First-principles data

* LiBaUN3 in P21/m, no. 11: r2SCAN shifted to the HSE06 gap long-wavelength refractive index 2.47, electronic contribution to the dielectric constant 6.08, n at 589 nm 2.63, optical anisotropy Δn in the long-wavelength limit 0.270, birefringence at a wavelength of 589 nm 0.294, energy at which direct absorption first reaches 1 per micrometre 2.70 eV
* FrLiSnF6 in P312: r2SCAN shifted to the HSE06 gap long-wavelength refractive index 1.43, electronic contribution to the dielectric constant 2.04, n at 589 nm 1.43, optical anisotropy Δn in the long-wavelength limit 0.002, birefringence at a wavelength of 589 nm 0.002, Abbe number 82
* BiMoO4F in C2/m, no. 12: r2SCAN shifted to the HSE06 gap long-wavelength refractive index 1.97, electronic contribution to the dielectric constant 3.89, n at 589 nm 2.03, optical anisotropy Δn in the long-wavelength limit 0.008, birefringence at a wavelength of 589 nm 0.011, Abbe number 25
* MgB4O7 (magnesium tetraborate) in Cmcm, no. 63: r2SCAN shifted to the HSE06 gap long-wavelength refractive index 1.67, electronic contribution to the dielectric constant 2.79, n at 589 nm 1.68, optical anisotropy Δn in the long-wavelength limit 0.017, birefringence at a wavelength of 589 nm 0.018, Abbe number 110
* Fr2Np3O8(TeO3)2 in P-1, no. 2: r2SCAN shifted to the HSE06 gap long-wavelength refractive index 1.83, electronic contribution to the dielectric constant 3.36, n at 589 nm 1.87, optical anisotropy Δn in the long-wavelength limit 0.084, birefringence at a wavelength of 589 nm 0.093, Abbe number 30
* Ni3TiSn2(PO4)6 in R3, no. 146: r2SCAN+U shifted to the HSE06 gap long-wavelength refractive index 1.78, electronic contribution to the dielectric constant 3.17, n at 589 nm 1.82, optical anisotropy Δn in the long-wavelength limit 0.067, birefringence at a wavelength of 589 nm 0.071, Abbe number 28
* Li14MgSi4 in I-42d, no. 122: r2SCAN shifted to the HSE06 gap long-wavelength refractive index 4.00, electronic contribution to the dielectric constant 16.0, n at 589 nm 4.14, optical anisotropy Δn in the long-wavelength limit 0.062, birefringence at a wavelength of 589 nm 0.193, energy at which direct absorption first reaches 1 per micrometre 0.60 eV
* C10H6N2O4Se2 in P21/c, no. 14: r2SCAN+rVV10 shifted to the HSE06 gap long-wavelength refractive index 2.01, electronic contribution to the dielectric constant 4.03, n at 589 nm 1.66, optical anisotropy Δn in the long-wavelength limit 0.407, birefringence at a wavelength of 589 nm 0.836, energy at which direct absorption first reaches 1 per micrometre 1.89 eV
* Sr2MoO4 in Pbca, no. 61: r2SCAN+U shifted to the HSE06 gap long-wavelength refractive index 2.16, electronic contribution to the dielectric constant 4.68, n at 589 nm 2.27, optical anisotropy Δn in the long-wavelength limit 0.016, birefringence at a wavelength of 589 nm 0.086, energy at which direct absorption first reaches 1 per micrometre 1.92 eV
* LaTiNbO6 in C2, no. 5: r2SCAN shifted to the HSE06 gap long-wavelength refractive index 2.13, electronic contribution to the dielectric constant 4.53, n at 589 nm 2.18, optical anisotropy Δn in the long-wavelength limit 0.126, birefringence at a wavelength of 589 nm 0.138, Abbe number 29
* Li3VO4·8H2O in P1, no. 1: r2SCAN+rVV10 shifted to the HSE06 gap long-wavelength refractive index 1.57, electronic contribution to the dielectric constant 2.48, n at 589 nm 1.59, optical anisotropy Δn in the long-wavelength limit 0.008, birefringence at a wavelength of 589 nm 0.008, Abbe number 40
* cubic lutetium pyrogermanate: r2SCAN shifted to the HSE06 gap long-wavelength refractive index 1.97, electronic contribution to the dielectric constant 3.88, n at 589 nm 2.00, Abbe number 52, energy at which direct absorption first reaches 1 per micrometre 5.56 eV, computed E_onset − E_g 0.27 eV
* BaAg2GeSe2S2 in C2, no. 5: r2SCAN+rVV10 shifted to the HSE06 gap long-wavelength refractive index 2.54, electronic contribution to the dielectric constant 6.44, n at 589 nm 2.74, optical anisotropy Δn in the long-wavelength limit 0.169, birefringence at a wavelength of 589 nm 0.232, energy at which direct absorption first reaches 1 per micrometre 2.56 eV
* C14H6K2O18Tb2 in P-1, no. 2: r2SCAN+rVV10 shifted to the HSE06 gap long-wavelength refractive index 1.70, electronic contribution to the dielectric constant 2.89, n at 589 nm 1.73, optical anisotropy Δn in the long-wavelength limit 0.193, birefringence at a wavelength of 589 nm 0.211, Abbe number 32
* BiMgCrO5 in P21/c, no. 14: r2SCAN+U shifted to the HSE06 gap long-wavelength refractive index 2.23, electronic contribution to the dielectric constant 4.97, n at 589 nm 2.65, optical anisotropy Δn in the long-wavelength limit 0.309, birefringence at a wavelength of 589 nm 0.795, energy at which direct absorption first reaches 1 per micrometre 1.85 eV
* Sc3O2F5 in Pnma, no. 62: r2SCAN shifted to the HSE06 gap long-wavelength refractive index 1.76, electronic contribution to the dielectric constant 3.11, n at 589 nm 1.79, optical anisotropy Δn in the long-wavelength limit 0.050, birefringence at a wavelength of 589 nm 0.055, Abbe number 53